{"formula": "bare Cu(111)", "case": "surface Cu atom (bonded to 9 Cu, and to N of the adsorbate; 0.1 Å above the adsorbate-free surface's top heavy atom; one of 4 alike) beside the adsorbed product of the step N2H4 → NH2* + NH2* (N2H4 dissociates at its N-N bond), coverage 1.14 per nm²", "xc": "PBEsol ΔSCF on r²SCAN+rVV10 geometries", "remark": "the product may have lower forms", "core-level Cu 2p3/2 binding energy (from the Fermi level, calibrated to one measured line) [eV]": 932.53, "core-level Cu 2p3/2 binding-energy shift (relative to the substrate's own line) [eV]": -0.28}